Within hybrid DFT (HSE06), the Cu₂NiSc₃(010) surface [Cmmm, No. 65] (20.2 Å thick layer) (remark: doubtful: it includes the strain energy of another functional's geometry) is found to have a surface energy of 1.38 J/m2.

Within DFT (LDA), the (11-20) surface of CoNiSn4 [R-3m] (8.7 Å film) (remark: doubtful: it includes the strain energy of another functional's geometry) is found to have a surface energy of 1.03 J/m2.

the Ca₂InPt₂(010) surface [C2/c, No. 15] (8.5 Å thick layer) was studied in DFT-PBEsol, where its surface energy equals 0.99 J/m2.

the Ag₈Ga(100) surface [I4/mmm, No. 139] (8.5 Å thick layer) was studied in SG4 (remark: doubtful: it includes the strain energy of another functional's geometry), where its surface energy equals 1.18 J/m2.

the CsHg₂InSe₄(100) surface [I222, No. 23] (13.7 Å thick layer) was studied in DFT (r2SCAN), where its surface energy equals 0.34 J/m2.

Within DFT-PBEsol, the Nb₈Ni(110) surface [I4/mmm, No. 139] (6.8 Å thick layer) is found to have a surface energy of 2.57 J/m2.

the Bi₂PSn₄(10-11) surface [R-3m, No. 166] (3.7 Å thick layer) was studied in hybrid DFT (HSE06) (remark: doubtful: it includes the strain energy of another functional's geometry), where its surface energy equals 0.46 J/m2.

Within r2SCAN+rVV10, the F₆LiRbRh(11-20) surface [P312, No. 149] (10.5 Å thick layer) is found to have a surface energy of 0.87 J/m2.